Computed values

wurtzite BeO in P63mc, C on O's site; r²SCAN (remark: this charge state isn't settled); Bader charge of the C atom in charge state -2: -3.21 e
Rh4Pb5 in Fmmm, r2SCAN structure, axes a < b < c; r2SCAN + Boltzmann transport with a constant relaxation time (remark: this method missed its lab check on Hall coefficients for a constant mean free path; a component's sign depends on the scattering that is assumed); initial slope dρ_H/dB of the ordinary Hall resistivity for B ∥ a at 295 K (negative if electron-like): -0.099 ×10⁻¹⁰ m³/C; ordinary RH (B ∥ b, B → 0, 295 K): 2.66 ×10⁻¹⁰ m³/C; weak-field ordinary Hall constant at 295 K for a c-axis field (positive if hole-like): 2.71 ×10⁻¹⁰ m³/C; orientation-averaged normal Hall coefficient at 295 K (low field, negative for n-type conduction): 1.76 ×10⁻¹⁰ m³/C
interstitial H in amorphous In-Ga-Zn oxide (In:Ga:Zn = 4:2:3), 168-atom sample no. 3; HSE06 (relaxed in HSE06) (remark: a learned potential made the glass; not checked against measurements; the RPA puts such levels lower in energy); Ec − E(+1/-1) between the ground-state sites of the two charge states (q = -1: hydride only): -0.58 eV; trap depth below EC of the (+1/-1) level, with the energetically preferred site taken for each charge: -0.30 eV
hydroxylated m-ZrO2(-111) surface (4.5 bridging OH/nm²), reaction Hf(MeCp)2Me(OMe) → Hf(MeCp)2(OMe)* + Me* (Hf(MeCp)2Me(OMe) = methoxo(methyl)bis(methylcyclopentadienyl)hafnium), at a gas pressure of 10 Pa, in a 1.33 nm² simulation cell; transition-state theory on ωB97M-V//r2SCAN+rVV10 (remark: r2SCAN+rVV10 missed its lab check on sticking probabilities; includes a rearrangement of the surface; with estimated vibrations); lg(k/s⁻¹) for the reaction starting from the adsorbed state, 250 °C: 3.2
α-cristobalite SiO2(101) with 4.9 single silanols per nm², band of the Si-O stretch of OH bonded to Si (mixed with the bend of OH bonded to Si; motion of the slab's own bonds; 4 modes per cell) at the reacting site before the step O-H* + Hf(NEtMe)4 → O-Hf(NEtMe)3* + HNEtMe, 1.6 nm² cell; r2SCAN+rVV10 (remark: not checked against measurements); IR band intensity per simulation cell (electric field along the surface normal): 370 km/mol
reaction cyclo[C(CH3)(SiCl2)CHCHCHCH]* → (MeCp)* + SiCl2* on Si-terminated ZrSi2(021) (axes c < a < b); optB88-vdW//rev-vdW-DF2 (remark: the same calculation in rev-vdW-DF2 missed its lab check); activation energy (Ea) relative to the adsorbed reactant state: 0.69 eV
gas-phase reaction AuMe(C2Me2) → AuMe + butyne, C2Me2: 2-butyne, butyne: 2-butyne; PBE0-D3(BJ); Au-C bond distance to the departing ligand in the reactant complex: 2.215 angstrom; summed Wiberg-Mayer bond order to the departing ligand: 0.51; QTAIM charge of the leaving ligand in the reactant: 0.13 e; electronic dissociation energy to frozen fragments: 142 kJ mol⁻¹
chd adsorbed on Mo(321), chd: 1,3-cyclohexadiene; RPBE//rev-vdW-DF2 (remark: the same calculation in rev-vdW-DF2 missed its lab check on binding energies); adsorption Gibbs free energy ΔG_ads(T, p) at T = 200 °C and p = 10 Pa, harmonic approximation: -0.38 eV; adsorption Gibbs free energy ΔG_ads(T, p) at T = 300 °C and p = 10 Pa, harmonic approximation: -0.11 eV; adsorption Gibbs free energy ΔG_ads(T, p) at T = 400 °C and p = 10 Pa, harmonic approximation: 0.16 eV
surface reaction WBr5* + Si* → WBr4* + SiBr* on the Si-terminated (112) surface of tetragonal WSi2; harmonic transition-state theory on RPBE//rev-vdW-DF2 (remark: further bonds break past the saddle); log10 of the forward rate constant in site⁻¹ s⁻¹ at 200 °C and unit coverages: 3.6; log10 of the forward rate constant in site⁻¹ s⁻¹ at 300 °C and unit coverages: 5.1; log10 of the forward rate constant in site⁻¹ s⁻¹ at 400 °C and unit coverages: 6.2
silicon dangling bond with two Si neighbors and one O neighbor, near the interface between Si(001) and Al2O3, 0.6 Å into the Si from interface 1, the upper (001) face of Si against Al2O3, total charge 0, reaction: Si-H + H′2 → Si-H′ + HH′; HISS (remark: one path at one site in one model; the same calculation in HSE06 missed its lab check); forward activation energy: 2.29 eV; ETS − EFS: 2.29 eV; total-energy change from initial to final state: 0.00 eV
polar o-HfO2 co-doped on the cation sublattice with Si (3.12%) and Ti (3.12%), fully relaxed Hf30SiTiO64 supercell, one special quasi-random structure; r2SCAN+rVV10 (remark: not checked against measurements); a-axis lattice constant: 5.248 angstrom; b-axis lattice constant: 4.996 angstrom; lattice parameter c: 5.024 angstrom
TS of the protolysis RhCl(CO)2(g) + N2H4(g) → Rh(NH2NH)(CO)2(g) + HCl(g), spin multiplicity 1, reaction step 1/2; ωB97X-D3(BJ); Rh-Cl internuclear distance for the bond broken in going from reactants to products: 3.17 angstrom; Rh-Cl MBO (bond broken on reaction): 0.17; H-N internuclear distance for the bond broken in going from reactants to products: 1.04 angstrom; H-N MBO (bond broken on reaction): 0.84; r(Rh–N) for the bond made in the reaction: 2.08 angstrom; Mayer bond order of the new Rh–N bond made by the reaction: 0.89
the gas-phase reaction SnH3(NHtBu) → SnH2 + tBuNH2; ωB97M-V//PBE0-D3(BJ) (remark: not checked against measurements); reaction enthalpy at 298 K: 67.3 kJ mol⁻¹; Gibbs free energy of reaction at 298 K and 1 bar: 22 kJ mol⁻¹; Gibbs free energy of reaction at 500 K and 1 bar: -10 kJ mol⁻¹; Gibbs free energy of reaction at 700 K and 1 bar: -40 kJ mol⁻¹
surface decomposition of MoO2I* to MoOI* + O* on the Si termination of Mo3Si(110); harmonic transition-state theory on r2SCAN+rVV10//rev-vdW-DF2 (remark: the same calculation in rev-vdW-DF2 missed its lab check on barriers); log10 of the rate constant of the forward reaction in s⁻¹ at 200 °C: 4.0; log10 of the rate constant of the forward reaction in s⁻¹ at 300 °C: 5.6; log10 of the rate constant of the forward reaction in s⁻¹ at 400 °C: 6.7; log10 of the reverse rate constant in s⁻¹ at 300 °C, per site at unit coverages: 7.6
InGaZnO4 in P2/m, antisite Zn on the Ga sublattice next to antisite Zn on the Ga sublattice, Ga and Zn ordered in rows, charge -1, spin 1/2, about Cs symmetry, nucleus: Zn with 4 O at 1.96 to 2.04 Å, part of the defect, 2.04 Å from the atom with the most spin, mean of 2 alike; r2SCAN on HSE06 geometries; ⁶⁷Zn quadrupolar coupling constant CQ: 11.8 MHz; net spin within the atom's Voronoi cell: 0.002 electrons
an isolated pair of neutral Be and Ba atoms, lowest electronic state found, relative to the separate atoms; scalar-relativistic Hartree-Fock (remark: not checked against measurements); V(r = 1.5 Å): 10.88 eV; V(r = 1.6 Å): 7.962 eV; V(r = 1.8 Å): 4.554 eV; V(r = 2 Å): 2.795 eV; V(r = 2.2 Å): 1.801 eV; V(r = 2.4 Å): 1.252 eV
rutile TiO2 with 2 Al for Ti and 1 O vacancy in 16 formula units, lowest arrangement found, (101) film clamped to the lattice of IrO2, space group Cm; DD-PBE0 on r2SCAN+rVV10 geometries (remark: not checked against measurements; the rutile cell can't hold a distortion that may lower it; functionals give different space groups; for one orientation of the dopants); computed band gap Eg: 3.34 eV
otherwise clean silicon(001)-2×1, strained by −1.5% in-plane, reaction PH2* → PH* + H* (decomposition of an adsorbed fragment; the group's H moves to a surface Si atom that is two bonds from its site, and its P atom bonds to a surface Si atom that is two bonds from its site) at the two atoms of one dimer (Si-PH2 and Si-H), 2.29 nm² supercell; transition-state theory on rev-vdW-DF2//r2SCAN+rVV10 (remark: r2SCAN+rVV10 missed its lab check on barriers; a bare dimer is flat rather than buckled in some state); lg(k/s⁻¹) at 400 °C: 5.9; lg(k/s⁻¹) at 600 °C: 7.4; lg(k/s⁻¹) at 800 °C: 8.4; lg(k/s⁻¹) at 1000 °C: 9.1
Si2ON2 in Cmc21, Ir on Si's site; r2SCAN with HSE06 band edges (remark: spin-orbit coupling matters here, and is left out; less sure for a partly filled d or f shell; an unsure finite-size correction; the host's gap may be too narrow); (2-/3-) thermodynamic transition level above the valence band edge: 4.92 eV; (2-/3-) thermodynamic transition level below the conduction band edge: 1.70 eV; (3-/4-) thermodynamic transition level above the valence band edge: 6.05 eV; (3-/4-) thermodynamic transition level below the conduction band edge: 0.57 eV
free-standing (110)-oriented anatase TiO2 film (I41/amd, 12 cation layers thick), 1 H2O adsorbed on each surface per 25 Å² cell; r2SCAN on r2SCAN+rVV10 geometries (remark: not checked against measurements; these methods wrongly put other TiO2 phases below rutile); total energy referenced to the bulk P42/mnm rutile phase and isolated H2O molecules (T = 0 K): 56.0 meV per cation; bulk transformation energy from rutile (P42/mnm) to the polymorph from which the slab was cut: -42.5 meV per cation
Nb single atom on suspended monolayer h-BN containing a four-atom vacancy cluster (N + 3 nearest neighbours); r2SCAN+rVV10 (remark: not checked against measurements; the atom falls into the opening, which then holds it; leaving the opening costs more); Eb for penetration through the sheet, from the landing site: 0.00 eV
bare Cu(111) surface, reaction Ru(tmm)(CO)3 → Ru(tmm)(CO)2* + CO* (Ru(tmm)(CO)3 = tricarbonyl(trimethylenemethane)ruthenium) at a full inhibitor layer of hexanethiol (bound by HexSH → C6H13S* + ½ H2; 6.1 per nm²), surface cell area 1.48 nm²; rev-vdW-DF2//r2SCAN+rVV10 (remark: not checked against measurements; a surface atom is drawn up, over an unknown barrier; from a constrained structure, not a true saddle); ETS relative to the separated reactants: 8.62 eV; activation energy from the adsorbed state: 8.85 eV; shift of the transition-state energy by the inhibitor, inhibited less uninhibited surface, each at its best site: 8.69 eV
gaseous SrI, name: strontium monoiodide; r2SCAN-D4//ωB97X-D3(BJ) (remark: not checked against measurements; the neutral has a lower form); vertical ionization energy: 5.48 eV; adiabatic ionization energy: 5.52 eV; electron affinity (adiabatic): 1.11 eV
loss of one H atom from adsorbed CH2C(OH)CHCO to the Ni(111) surface, leaving CH2C(O)CHCO* and H*; optB88-vdW//rev-vdW-DF2 (remark: the same calculation in rev-vdW-DF2 missed its lab check); activation energy (Ea) relative to the adsorbed reactant state: 0.69 eV; energy of the activated complex relative to the reactant in the gas phase: -1.63 eV
abstraction TS for SiHCl3(g) + SiCl3(g) → SiHCl2(g) + SiCl4(g), doublet-state reaction; ωB97X-D3(BJ); imaginary-mode wavenumber (magnitude): 432 1/cm; d(Si–Si) of the additional bond between the reactants: 4.65 angstrom; Si–Si Mayer bond order (additional bond between the reactants): 0.13; Hirshfeld fragment charge (first reactant): -0.02 e; integrated spin density on the atoms of reactant 1: 0.57
CH2CHCHCH2(ads) on Rh(111); detailed balance with unit sticking on r2SCAN+rVV10//rev-vdW-DF2 (remark: the same calculation in rev-vdW-DF2 missed its lab check on binding energies; the slab's lower magnetic state isn't used); base-10 logarithm of the desorption rate constant in s⁻¹ at 200 °C: -10.5; base-10 logarithm of the desorption rate constant in s⁻¹ at 300 °C: -5.5; base-10 logarithm of the desorption rate constant in s⁻¹ at 400 °C: -2.1
clean RuAl(110), Si atom (in C2H6FSi; bonded to F and 2 C, and to Ru of the surface) of reacted SiMe3F (split into C2H6FSi (on Ru) and CH3 (on Ru)), adsorbate coverage of 1.00 per nm²; r2SCAN on r2SCAN+rVV10 geometries (remark: other products may be lower); atoms-in-molecules (AIM) charge on Si in the ground state: 2.23 e; Si Bader charge (core-hole state, incl. hole charge): 1.49 e; Bader electrons gained by the adsorbate upon core-hole creation (overestimates the charge transfer): 0.97
amorphous In-Ga-Zn oxide (In:Ga:Zn = 1:2:1), Ga atom (bonded to 4 O; 2.20 Å from the defect) at an O vacancy holding one H (charge +1; as H on metal; the missing O was bonded to 3 In and 1 Ga; nearest metals In at 1.9 Å, In at 2.5 Å, In at 2.6 Å, Ga at 2.7 Å and Zn at 3.0 Å); r²SCAN (remark: such values missed their lab check; a learned potential made the glass; includes a lasting rearrangement of the glass); C_Q(⁷¹Ga): -21.1 MHz; electric-field-gradient (EFG) asymmetry η: 0.40
one Cu atom on suspended single-layer 1H-WSe2 with two vertically aligned Se vacancies, one per face; rev-vdW-DF2 on r2SCAN+rVV10 geometries (remark: the same calculation in r2SCAN+rVV10 missed its lab check); maximum binding energy over all sites, relative to the free atom (positive = bound): 2.51 eV; saddle-point energy for passing through, measured from the free-atom limit: -0.06 eV; lowest-energy-site energy with respect to an adatom on the pristine monolayer: -1.52 eV; saddle-point energy for permeation through the sheet, relative to an adatom on the pristine sheet: 0.93 eV
H interstitial near the amorphous ZrO2/amorphous SiO2 interface, host a-SiO2, depth from interface 1: 1.3 Å, bonded neighbors: 1 O at q = +1, 1 Si at q = -1; HSE06 (remark: one site in one model; a metastable level; the H stays a proton, with its electrons on the stack's own atoms; its depth differs with its charge; this method missed its lab check; includes rebonding); ΔQ = (Σ mi ΔR_i²)^½ between charge states 0 and -1: 4.6 amu^½ Å
bare W(110) surface, reaction [C4H10O3P]H* + Ru(EtCp)2 → [C4H10O3P]Ru(EtCp)* + EtCpH (Ru(EtCp)2 = bis(ethylcyclopentadienyl)ruthenium) at a full inhibitor layer of butylphosphonic acid (bound by BuPO3H2 → PC4H10O3* + ½ H2; 5.4 per nm²), at a gas pressure of 10 Pa, in a 1.48 nm² simulation cell; transition-state theory on optB88-vdW//r2SCAN+rVV10 (remark: not checked against measurements; from a constrained structure, not a true saddle; with estimated vibrations); lg(k/s⁻¹) for the reaction starting from the adsorbed state, 250 °C: -53.2
ZrN in Fm-3m, Al in solid solution, chemical potentials bounded by the elemental phases or spontaneous vacancy formation, competing compounds not considered; PBEsol on r2SCAN geometries (remark: the same calculation in r2SCAN missed its lab check); activation energy for Zr-vacancy-mediated diffusion at equilibrium under Zr-rich conditions, referenced to the most stable site: 6.88 eV; equilibrium activation energy Q for diffusion via N vacancies in the Zr-rich limit, measured from its lowest-energy site: 5.07 eV; equilibrium activation energy Q for diffusion via Zr vacancies in the N-rich limit, measured from its lowest-energy site: 3.90 eV; activation energy for N-vacancy-mediated diffusion at equilibrium under N-rich conditions, referenced to the most stable site: 13.99 eV